Within r2SCAN+rVV10, PaFr2Po3 (C2/m) is found to have an average Bader volume of Fr of 46.9 Å^3, an average Bader volume of Pa of 26.0 Å^3 and an average Bader volume of Po of 56.3 Å^3. Within r2SCAN+rVV10, SrNaI3 (P-6) is found to have an average Bader volume of Na of 11.0 Å^3, an average Bader volume of Sr of 21.2 Å^3 and an average Bader volume of I of 56.4 Å^3. Within r2SCAN, Nb2FeB2 (Immm) is found to have an average Bader volume of Nb of 12.7 Å^3, an average Bader volume of Fe of 11.5 Å^3 and an average Bader volume of B of 9.9 Å^3. InAu2Ca2 (Immm) was studied in r2SCAN, where its average Bader volume of Ca equals 14.7 Å^3, its average Bader volume of Au equals 31.9 Å^3 and its average Bader volume of In equals 30.0 Å^3. Ag2CaGeSe4 (I222) was studied in r2SCAN+rVV10, where its average Bader volume of Ag equals 21.8 Å^3, its average Bader volume of Ca equals 15.3 Å^3, its average Bader volume of Ge equals 14.7 Å^3 and its average Bader volume of Se equals 30.3 Å^3. K4(H6TeO6)(P4O12)·2H2O (C2/c) was studied in r2SCAN, where its average Bader volume of K equals 20.1 Å^3, its average Bader volume of H equals 1.8 Å^3, its average Bader volume of P equals 2.9 Å^3, its average Bader volume of Te equals 8.4 Å^3 and its average Bader volume of O equals 17.3 Å^3. InAuPt4 (P21/m) was studied in r2SCAN, where its average Bader volume of Pt equals 17.0 Å^3, its average Bader volume of Au equals 16.7 Å^3 and its average Bader volume of In equals 13.0 Å^3. CaCu5Ga7 (Imm2) was studied in r2SCAN, where its average Bader volume of Ca equals 13.0 Å^3, its average Bader volume of Cu equals 13.6 Å^3 and its average Bader volume of Ga equals 16.0 Å^3. Within r2SCAN, ZnCu6Mg6 (P6/mmm) is found to have an average Bader volume of Mg of 6.9 Å^3, an average Bader volume of Cu of 23.1 Å^3 and an average Bader volume of Zn of 24.4 Å^3. Within r2SCAN, Zn3Cu4Mg2 (C2/m) is found to have an average Bader volume of Mg of 5.6 Å^3, an average Bader volume of Cu of 16.2 Å^3 and an average Bader volume of Zn of 16.0 Å^3. Sn2AgGeAs4 (I-42m) was studied in r2SCAN+rVV10, where its average Bader volume of Ag equals 24.3 Å^3, its average Bader volume of Sn equals 26.7 Å^3, its average Bader volume of Ge equals 20.3 Å^3 and its average Bader volume of As equals 29.3 Å^3. CoSc2As2 (P63/mmc) was studied in r2SCAN, where its average Bader volume of Sc equals 10.9 Å^3, its average Bader volume of Co equals 14.1 Å^3 and its average Bader volume of As equals 25.8 Å^3. Within r2SCAN, PtPd2NaSi2 (Imm2) is found to have an average Bader volume of Na of 9.1 Å^3, an average Bader volume of Pd of 20.0 Å^3, an average Bader volume of Pt of 23.7 Å^3 and an average Bader volume of Si of 12.7 Å^3. Within r2SCAN, PtMgGe (F-43m) is found to have an average Bader volume of Mg of 5.8 Å^3, an average Bader volume of Pt of 29.2 Å^3 and an average Bader volume of Ge of 20.0 Å^3. Within r2SCAN, Ag6SeF5 (C2/m) is found to have an average Bader volume of Ag of 17.2 Å^3, an average Bader volume of Se of 20.4 Å^3 and an average Bader volume of F of 12.0 Å^3. Within r2SCAN, ammonium lanthanum sulfate (P21/m) is found to have an average Bader volume of N of 14.6 Å^3, an average Bader volume of H of 2.8 Å^3, an average Bader volume of La of 17.9 Å^3, an average Bader volume of S of 3.4 Å^3 and an average Bader volume of O of 15.8 Å^3. Zn2Mg5Ca (Immm) was studied in r2SCAN, where its average Bader volume of Ca equals 16.7 Å^3, its average Bader volume of Mg equals 13.4 Å^3 and its average Bader volume of Zn equals 47.5 Å^3. Within r2SCAN, Sn2PdIr (Pmc21) is found to have an average Bader volume of Ir of 21.6 Å^3, an average Bader volume of Pd of 19.4 Å^3 and an average Bader volume of Sn of 18.3 Å^3. Sn4Pd3NiLa2 (P-4m2) was studied in r2SCAN, where its average Bader volume of La equals 23.4 Å^3, its average Bader volume of Ni equals 17.2 Å^3, its average Bader volume of Pd equals 22.6 Å^3 and its average Bader volume of Sn equals 22.7 Å^3. Within r2SCAN, GaCdBO4 (I-4) is found to have an average Bader volume of Cd of 15.7 Å^3, an average Bader volume of Ga of 8.7 Å^3, an average Bader volume of B of 1.2 Å^3 and an average Bader volume of O of 14.1 Å^3. Within r2SCAN, Mg3Zr2Ga3 (Pmmm) is found to have an average Bader volume of Mg of 8.4 Å^3, an average Bader volume of Zr of 20.6 Å^3 and an average Bader volume of Ga of 27.5 Å^3. Within r2SCAN+rVV10, SnSbSe4 (C2/m) is found to have an average Bader volume of Sn of 16.8 Å^3, an average Bader volume of Sb of 19.6 Å^3 and an average Bader volume of Se of 30.5 Å^3. In9Ni4Tb11 (Cmmm) was studied in r2SCAN, where its average Bader volume of Tb equals 19.2 Å^3, its average Bader volume of Ni equals 20.7 Å^3 and its average Bader volume of In equals 30.4 Å^3. Within r2SCAN, ZnNi4La2Sb3 (P-4m2) is found to have an average Bader volume of La of 21.7 Å^3, an average Bader volume of Ni of 15.4 Å^3, an average Bader volume of Zn of 15.9 Å^3 and an average Bader volume of Sb of 24.1 Å^3.